Computed values

When the ligand dissociation step Rh(hfac)(CO)(a) → Rh(CO)(a) + hfac(a) at the (111) face of Rh (hfac: hexafluoroacetylacetonate) is calculated with rev-vdW-DF2, the Rh–O distance in the transition state, breaking bond is 2.77 Å, the transition-state imaginary-mode wavenumber with immobile slab atoms, sign dropped is 63 cm-1, the total net Bader charge of the adsorbed species in the TS geometry is -1.11 e and the ZPE correction to E_a,fwd is -0.03 eV.